Calculated properties

Cu2La2SrO6 [I4/mmm], interstitial oxygen; r²SCAN; binding energy for single-O insertion: 0.90 eV; relaxation volume of one O interstitial: 6.5 Å³; change in total cell magnetisation on addition of one oxygen atom: 0.00 Bohr magnetons; magnitude of the volume change on inserting one O atom: 6.5 Å³